Simulation summary

diamond cubic elemental silicon in Fd-3m, substitutional Sc, net charge +1 e
functional: DFT (r2SCAN)
remark: such values missed their lab check; one k-point can split like atoms by about 0.3 eV; the frozen core may make Si's shifts 10 to 20% too large
initial-state Si 2p BE shift vs. the perfect crystal (avg. of 3 atoms, 4.4 Å from defect center): 0.29 eV
initial-state shift in Si 2p core-electron binding energy (ΔCEBE) from its perfect-crystal value, for a single atom 5.5 Å from the defect center: 0.41 eV

alpha-quartz SiO2 in P3221, interstitial B, charge +3
functional: DFT (r2SCAN)
remark: such values missed their lab check; the frozen core may make Si's shifts 10 to 20% too large
initial-state Si 2p BE shift vs. the perfect crystal (avg. of 2 atoms, 2.4 Å from defect center): 4.21 eV
initial-state Si 2p BE shift vs. pristine bulk (one atom at 3.0 Å from the defect center, lower-valued of 2 distinct environments there): 3.11 eV
Si 2p BE shift vs. defect-free bulk in the initial-state approximation (single atom 3.0 Å from the defect centre, higher-valued of 2 environments at this distance): 3.17 eV
initial-state Si 2p BE shift vs. pristine bulk (one atom at 3.1 Å from the defect center, lower-valued of 2 distinct environments there): 3.20 eV
Si 2p BE shift vs. defect-free bulk in the initial-state approximation (single atom 3.1 Å from the defect centre, higher-valued of 2 environments at this distance): 3.26 eV

β-trisilicon tetranitride, Ag incorporated on the Si sublattice, net charge -3 e
functional: DFT (r2SCAN)
remark: such values missed their lab check; the frozen core may make Si's shifts 10 to 20% too large
initial-state shift in Si 2p core-electron binding energy (ΔCEBE) from its perfect-crystal value, for a single atom 3.3 Å from the defect center: -2.07 eV

4H-carborundum in P6_3mc, complex of antisite Si on the C sublattice and O at an interstitial site, 4H structure, charge state +2, at the carbon site coordinated by 4 silicon atoms at 1.88 to 1.90 Å
functional: DFT (r2SCAN)
remark: such values missed their lab check; the frozen core may make Si's shifts 10 to 20% too large
Si 2p BE shift vs. defect-free bulk in the initial-state approximation (single atom 3.3 Å from the defect centre, higher-valued of 2 environments at this distance): 1.08 eV
initial-state shift in Si 2p core-electron binding energy (ΔCEBE) from its perfect-crystal value, for a single atom 3.6 Å from the defect center: 0.69 eV
initial-state shift in Si 2p core-electron binding energy (ΔCEBE) from its perfect-crystal value, for a single atom 3.7 Å from the defect center: 0.78 eV
initial-state shift in Si 2p core-electron binding energy (ΔCEBE) from its perfect-crystal value, for a single atom 4.3 Å from the defect center: 1.52 eV